Calculations on Sb2GeS (I-42d) with DFT-r2SCAN yield a mass density of 4.958 g/cc, an average nearest-neighbour interatomic distance of 2.709 Å, an a-axis length of 5.518 Å, a cell length c of 15.32 Å and a mean bond length between the Sb site and its 4 nearest neighbours of 2.735 Å.
Calculations on Ti3MoSi2 (Fmm2) with DFT-r2SCAN yield a mass density of 5.442 g/cc, an average nearest-neighbour interatomic distance of 2.552 Å, an a-axis length of 4.952 Å, a b of 8.433 Å, a cell length c of 8.644 Å and an average nearest-neighbor distance around Ti (CN = 15) of 2.953 Å.
Calculations on Li3As (lithium arsenide) (Pm-3n) with DFT-r2SCAN yield a mass density of 2.728 g/cc, an average nearest-neighbour interatomic distance of 2.514 Å, an a-axis length of 4.885 Å and a mean bond length between the As site and its 12 nearest neighbours of 2.731 Å. In experiments on Li3As (P63/mmc), the density is 2.45 g/cm³ (X-ray density).
Calculations on Ca2La4SrBaO10 (I422) with DFT-r2SCAN yield a mass density of 5.711 g/cc, an average nearest-neighbour interatomic distance of 2.310 Å, an a-axis length of 6.925 Å, a cell length c of 12.38 Å and a mean bond length between the Ca site and its 4 nearest neighbours of 2.160 Å.
With DFT-r2SCAN, we obtain for Ni4PdMo (F-43m) a mass density of 10.24 g/cc, an average nearest-neighbour interatomic distance of 2.453 Å, an a-axis length of 6.569 Å and a mean bond length between the Mo site and its 16 nearest neighbours of 2.753 Å.
With rVV10, we obtain for H2BiSbS4 (Cm) a mass density of 4.082 g/cc, an average nearest-neighbour interatomic distance of 1.977 Å, an a-axis length of 16.18 Å, a b of 4.084 Å, a cell length c of 5.675 Å and a ∠(a, c) of the conventional cell of 90.67 °.
With DFT-r2SCAN, we obtain for Mg3Zn3S4Se2 (P3m1) a mass density of 3.459 g/cc, an average nearest-neighbour interatomic distance of 2.403 Å, an a-axis length of 3.979 Å, a cell length c of 19.44 Å and a mean bond length between the Mg site and its 4 nearest neighbours of 2.450 Å.
Calculations on Cs3FrI4 (Cmmm) with DFT-r2SCAN yield a mass density of 3.911 g/cc, an average nearest-neighbour interatomic distance of 3.898 Å, an a-axis length of 11.07 Å, a b of 15.65 Å, a cell length c of 5.534 Å and a mean bond length between the I site and its 6 nearest neighbours of 3.914 Å.
With DFT-r2SCAN, we obtain for Co2NbTaGe2 (P-4m2) a mass density of 9.799 g/cc, an average nearest-neighbour interatomic distance of 2.454 Å, an average nearest-neighbor distance around Nb (CN = 4) of 2.454 Å and an average nearest-neighbor distance around Ta (CN = 4) of 2.454 Å.
Calculations on Ca2SrS3 (P-3m1) with DFT-r2SCAN yield a mass density of 2.975 g/cc, an average nearest-neighbour interatomic distance of 2.889 Å, an a-axis length of 4.109 Å, a cell length c of 10.07 Å and a mean bond length between the S site and its 6 nearest neighbours of 2.907 Å.
With r2SCAN+rVV10, we obtain for ZrWTa2Se8 (P3m1) a mass density of 7.740 g/cc, an average nearest-neighbour interatomic distance of 2.604 Å, an a-axis length of 3.469 Å, a cell length c of 26.11 Å and a mean bond length between the Zr site and its 6 nearest neighbours of 2.652 Å.
Calculations on Fe7MnN2 (I4/mmm) with DFT-r2SCAN yield a mass density of 7.072 g/cc, an average nearest-neighbour interatomic distance of 2.057 Å, an a-axis length of 5.341 Å, a cell length c of 7.801 Å, an average nearest-neighbor distance around Mn (CN = 2) of 1.962 Å and an average nearest-neighbor distance around Fe (CN = 2) of 2.119 Å.